Simulation summary

Within r²SCAN+D3(BJ), monoclinic W2Re2SSe7 (space group Pm, monoclinic) (+3.6% uniaxial deformation along [100], cell otherwise fixed) is found to have a calculated energy band gap of 0.0 eV.
tetragonal TiTa3Co8 (space group P-4m2, tetragonal) was studied in r2SCAN meta-GGA, where its density of states within about 0.4 eV of the Fermi energy equals 1.076 states/eV per atom, its spin polarization near the Fermi level equals 1.89 % and its maximum site-projected spin moment equals 1.380 μ_B.
tetragonal Sc2YN3 (space group I4/mmm, tetragonal) was studied in DFT (PBEsol), where its average volume per atom equals 12 Å^3/atom.
rhombohedral InB3P4 (space group R3m, rhombohedral) was studied in DFT (PBE), where its average volume per atom equals 15 Å^3/atom.